First-principles data

| crystal | symmetry | functional | formation energy [eV/atom] | experiment |
|---|---|---|---|---|
| ZrNb7 | P4/mmm | r²SCAN | 0.05 | - |
| CsCuZrSe3 | Cmcm | r2SCAN+rVV10 | -1.35 | - |
| LuF3 | Pnma | r²SCAN | -4.39 | formation enthalpy = -1701 kJ/mol (orthorhombic) |
| HfZnGeSi | P4/nmm | r²SCAN | -0.37 | - |